{"formula": "Ga-Zn-O in the amorphous phase (Ga:Zn at. ratio 2:1)", "case": "O atom (of those within 4 Å) whose 1s level changes most at an O vacancy (charge 0)", "xc": "r2SCAN ΔSCF", "remark": "not checked against measurements; a learned potential made the glass; some sites include a lasting rearrangement of the glass", "average O 1s binding energy shift of 6 sites with respect to the O average in the defect-free film [eV]": -0.48, "O 1s BE shift vs. the defect-free film's O mean (lowest of 6 sites) [eV]": -1.33, "O 1s chemical shift with respect to the average O 1s binding energy in the defect-free film, highest of 6 sites [eV]": 0.27, "dispersion (1 s.d.) of oxygen 1s core-level shifts among 6 sites [eV]": 0.65}
{"formula": "clean Si(100)-p(2×2) with buckled dimers", "case": "Cl atom (bonded to Ta; Cl-Ta 2.25 Å; one of 2 alike) of intact adsorbed TaCl5, coverage 0.85 per nm²", "xc": "PBEsol ΔSCF on r2SCAN+rVV10 geometries", "remark": "its lab check passed, but had no case like this; partly dissociated, with a bond stretched by over 18%; at best metastable, as a reacted form is lower; less sure, as electrons probably drifted into a level that the hole pulls down", "BE(Cl 2p3/2) relative to E_vac of the surface prior to adsorption (single-line experimental calibration) [eV]": 204.56}
{"formula": "cubic C", "sg": "No. 227", "case": "carbon recoil atom, bonded to 4 C, 184-atom cell at 0 K, kicked along [0.69 1 -0.38], 54° from pointing at a bonded neighbour, on a line that passes 0.8 Å from the C atom 4.3 Å ahead, one trajectory after a recoil of 46.9 eV", "xc": "r2SCAN molecular dynamics", "PKA displacement magnitude Δr(t = 2.46 fs) [angstrom]": 0.66, "PKA displacement magnitude Δr(t = 3.31 fs) [angstrom]": 0.87, "PKA displacement magnitude Δr(t = 5.11 fs) [angstrom]": 1.28, "PKA displacement magnitude Δr(t = 7.08 fs) [angstrom]": 1.69, "PKA displacement magnitude Δr(t = 10.61 fs) [angstrom]": 2.24, "PKA displacement magnitude Δr(t = 16.54 fs) [angstrom]": 2.83}
{"formula": "hydroxylated (0001) surface of α-Al2O3 with a bridging OH density of 15.3 nm⁻²", "case": "reaction O-H* + Al(OiPr)3 → O-Al(OiPr)2* + iPrOH (first ligand exchange), 1.37 nm² cell", "xc": "r2SCAN+rVV10", "transition-state interatomic distance of the H–O bond made in the reaction [angstrom]": 1.74, "transition-state interatomic distance of the Al–O bond made in the reaction [angstrom]": 1.79, "d(O–H) at the TS (bond cleaved) [angstrom]": 0.99, "d(Al–O) at the TS (bond cleaved) [angstrom]": 1.75, "ν_i(TS), lower bound [cm^-1]": 922}
{"formula": "InGaZnO4 (amorphous, low density, 5.24 g/cm³)", "case": "O atom (bonded to 1 In, 1 Ga and 1 Zn; 3.01 Å from the defect) at interstitial H (charge -1; as H on metal; nearest metals Ga at 1.6 Å, In at 2.7 Å, Ga at 2.7 Å, Ga at 2.9 Å and Zn at 2.9 Å)", "xc": "LAK on r2SCAN geometries", "remark": "such values missed their lab check; a learned potential made the glass; usually not the lowest form at this charge", "C_Q(¹⁷O) [MHz]": 4.55}
{"formula": "α-cristobalite SiO2(101) with 4.9 single silanols per nm²", "case": "reaction O-MoOCl3* + H2O + H2O → O-MoOCl2(OH)* + HCl + H2O (co-reactant's ligand exchange; following O-H* + MoOCl4 → O-MoOCl3* + HCl; the grafted Mo is bonded to one O of the surface), 1.63 nm² cell", "xc": "r2SCAN+rVV10", "new Mo-O bond length in the product [angstrom]": 1.87}
{"formula": "In-Zn-O in the amorphous phase (In:Zn at. ratio 1:5)", "case": "O atom (neighbours Zn at 1.84 Å (which has 4 O), Zn at 1.96 Å (4 O), Zn at 2.00 Å (5 O), In at 2.54 Å (5 O)), defect-free, quenched sample 2", "xc": "r2SCAN ΔSCF", "remark": "not checked against measurements; a learned potential made the glass", "O 1s core-level shift (CLS) from the mean O binding energy in the pristine film [eV]": -0.26}
{"formula": "superlattice of alternating rutile TiO2 and ZrO2 layers in the (100) orientation", "case": "1 and 3 cation planes in turn, stress-free, space group P2, the ideal rutile cell's axes, single domain at 0 K and fixed strain", "xc": "DFT-PBEsol", "remark": "the same calculation in r2SCAN+rVV10 missed its lab check; the cell is polar, so this may be a frozen ferroelectric's response; undoped rutile TiO2 comes out much too soft", "dielectric constant κ normal to the layers, averaged over the field range ±1 MV/cm": 39.4, "polarization change ΔP_⊥ under 1 MV/cm applied normal to the layers [μC cm⁻²]": 3.40, "energy stored per unit volume at 1 MV/cm along the layer normal [J/cm³]": 1.69}
{"formula": "transition state of the gas-phase abstraction Ru(EtCp)2 + CH3 → Ru(cyclo[C(CH2CH2)CHCHCHCH])(EtCp) + CH4", "case": "doublet path", "xc": "ωB97X-D3(BJ)", "r(C–H) for the bond being broken [angstrom]": 1.32, "C–H Mayer BO (bond being broken)": 0.54, "r(C–H) for the bond being formed [angstrom]": 1.37, "Mayer bond order of the forming C-H bond": 0.53}
{"formula": "fluorinated ZnO(10-10) in the wurtzite structure, 11.9×10¹⁴ F/cm²", "case": "reaction Zn* + 2 F* + 2 NMe3(g) → Zn vacancy + ZnF2(NMe3)2(g) at a top Zn atom (originally bonded to 4 F and 1 O), 1.34 nm² cell", "xc": "HSE06-D3(BJ)//r2SCAN+rVV10", "remark": "not checked against measurements; the surface is metastable, as it has a lower form", "overall ΔE per removed atom [eV]": 0.61}
{"formula": "the gas-phase reaction Zn(nPr)2 → ZnH(nPr) + propene", "xc": "transition-state theory on ωB97M-V//PBE0-D3(BJ)", "remark": "not checked against measurements", "lg(k∞/s⁻¹) at T = 200 °C": -6.8, "lg(k∞/s⁻¹) at T = 300 °C": -3.3, "lg(k∞/s⁻¹) at T = 400 °C": -0.8}
{"formula": "O_i defect in amorphous In-Ga-Zn oxide, cation ratio In:Ga:Zn = 1:4:1", "case": "at a site where it rests at charge 0 as a peroxide ion, with O bonded to Ga at 1.89 Å, In at 2.11 Å, and O bonded to Ga at 1.94 Å, Zn at 2.10 Å", "xc": "HSE06 (relaxed in HSE06)", "remark": "a learned potential made the glass; not checked against measurements, and a related check on crystals missed; one site in one model", "effective U of the defect [eV]": -0.24}
{"formula": "Pt5AgP", "sg": "P4/mmm", "case": "r2SCAN structure", "xc": "PBEsol + Boltzmann transport with a constant mean free path", "remark": "the same calculation in r2SCAN missed its lab check; the lattice has imaginary phonons at 295 K in one or more functionals; the mean Hall coefficient's sign depends on the scattering that is assumed", "ordinary low-field Hall coefficient R_H for B ∥ a at 295 K (negative for electrons) [×10⁻¹⁰ m³/C]": 1.41, "R_H (ordinary, B → 0, B ∥ c, T = 295 K, negative if electron-like) [×10⁻¹⁰ m³/C]": 0.981, "orientation-averaged normal Hall coefficient at 295 K (low field, negative for n-type conduction) [×10⁻¹⁰ m³/C]": 1.27}
{"formula": "H elimination from the CH3CH(CH2)CH3 ligand of Ta(CH3CH(CH2)CH3)F4* to give Ta(CH3C(CH2)CH3)F4* and H* on Al-terminated Al3Ta(110)", "xc": "harmonic transition-state theory on r2SCAN+rVV10//rev-vdW-DF2", "remark": "the same calculation in rev-vdW-DF2 missed its lab check on barriers; the barrier may be too low, as DFT didn't follow the whole path", "log10 of the rate constant of the forward reaction in s⁻¹ at 200 °C": 8.1, "log10 of the rate constant of the forward reaction in s⁻¹ at 300 °C": 9.0, "log10 of the rate constant of the forward reaction in s⁻¹ at 400 °C": 9.6, "log10(k_rev/s⁻¹) at 300 °C, per site at unit coverages": 12.4}
{"formula": "Si–F bond cleavage in Si(OH)F2-F by OH⁻ in aqueous solution", "case": "3 further explicit waters, etchant at 1 mol/L, associative path", "xc": "PBE0-D3(BJ)/SMD//B3LYP-D4", "remark": "this method missed its lab check", "G(reactant complex) − G(separated reactants) at 25 °C [kJ mol⁻¹]": -47.4, "relative Gibbs free energy of TS1 (Si-O bond forming and 2 H transfers, 25 °C, separated reactants set to zero) [kJ mol⁻¹]": -0.6, "free energy of the adduct intermediate relative to the isolated reactants at 25 °C [kJ mol⁻¹]": -68.8, "relative free energy of TS2 at 25 °C (Si-F cleavage, separated reactants taken as zero) [kJ mol⁻¹]": -34.8, "G(product complex) − G(separated reactants) at 25 °C [kJ mol⁻¹]": -64.0}
{"formula": "dimer-reconstructed Ge(100)-(2×1) surface with each dimer atom capped by one Br", "case": "etch step (*Ge)2(*GeBr)GeBr → the surface without it + GeBr2(g) (GeBr2 leaving, with its neighbour's Br), 1.28 nm² cell", "xc": "HSE06-D3(BJ)//r2SCAN+rVV10", "remark": "r2SCAN+rVV10 missed its lab check on barriers; for the first to leave a perfect terrace", "forward activation energy [eV]": 3.22, "reverse activation barrier relative to the adsorbed products [eV]": 0.17, "effective barrier including desorption, defined as the largest rise from any state to a later state [eV]": 4.12}
{"formula": "As in place of one W atom in the top plane of the W(100) surface", "xc": "BEEF-vdW on rescaled rev-vdW-DF2 geometries", "remark": "the same calculation in rev-vdW-DF2 missed its lab check on pure metals; metastable, as the impurity lies lower away from the site", "formation energy of substitutional As at the W site relative to AsH3(g) − 3/2 H2(g) and W(s) [eV]": -2.50, "energy of segregation from the corresponding site 4.6 Å deep to this site (negative if favorable) [eV]": -4.00}
{"formula": "monoclinic ZrO2", "sg": "P21/c", "case": "Sr on Zr's site", "xc": "r2SCAN with HSE06 band edges + a polaron self-interaction correction", "remark": "a charge may not be stable; the host's gap may be too narrow; the carriers probably lie mostly on the host's atoms", "acceptor level (0/-) above E_v [eV]": 1.11, "acceptor level (0/-) below E_c [eV]": 4.09, "double acceptor level (-/2-) above E_v [eV]": 1.29, "double acceptor level (-/2-) below E_c [eV]": 3.92}
{"formula": "Rh", "sg": "Fm-3m", "case": "B trapped at a vacancy, B next to 5 Rh", "xc": "DFT (r2SCAN)", "partial charge on boron from Bader analysis [e]": 0.31, "volume of the B atom's Bader basin [Å^3]": 7.8}
{"formula": "oxygen-vacancy–nitrogen complex near the amorphous SiO2/amorphous InGaZnO4 interface (model no. 2)", "case": "3.2 Å into the amorphous InGaZnO4 from interface 1", "xc": "hybrid DFT (HSE06)", "remark": "one site in one model; shallow levels aren't counted", "most stable defect charge state with the Fermi energy at the amorphous InGaZnO4 valence-band edge [e]": 1, "defect charge state with the Fermi level at the conduction band edge of amorphous InGaZnO4 [e]": -1}
{"formula": "gas-phase reaction TiCp(NMe2)3 + NH3 → TiCp(NH2)(NMe2)2 + HNMe2", "xc": "ωB97M(2)//PBE0-D3(BJ)", "remark": "not checked against measurements", "heat of reaction at 298 K (ΔH, negative if exothermic) [kJ mol⁻¹]": 5.4}
{"formula": "gaseous InH(OH2)⁻", "case": "doublet, in loosely held pieces, anion of: aquahydridoindium", "xc": "ωB97X-D3(BJ)", "zero-point vibrational energy [eV]": 0.738, "smallest harmonic wavenumber [cm^-1]": 71, "highest normal-mode frequency (harmonic) [cm^-1]": 3826}
{"formula": "amorphous In-Ga oxide (In:Ga = 2:1)", "case": "In atom (bonded to 6 O; 3.72 Å from the defect) at an O vacancy (charge 0; the missing O was bonded to 1 In and 2 Ga; nearest metals Ga at 2.0 Å, In at 2.1 Å, Ga at 2.3 Å, In at 2.4 Å and In at 3.2 Å)", "xc": "DFT (r2SCAN)", "remark": "such values missed their lab check, which had only other elements; a learned potential made the glass", "QCC C_Q for In-115 [MHz]": -361, "quadrupole asymmetry parameter η": 0.29}
{"formula": "non-crystalline In–Ga–Zn oxide with [In]:[Ga]:[Zn] = 1:3:2", "case": "O atom (bonded to 3 Ga and 1 Zn; 3.13 Å from the defect) at an O vacancy (charge +2; the missing O was bonded to 2 In and 1 Zn; nearest metals In at 2.2 Å, In at 2.5 Å, Zn at 2.7 Å, Ga at 3.4 Å and Ga at 3.5 Å)", "xc": "LAK on r2SCAN geometries", "remark": "such values missed their lab check; a learned potential made the glass; includes a lasting rearrangement of the glass", "C_Q(¹⁷O) [MHz]": -3.14}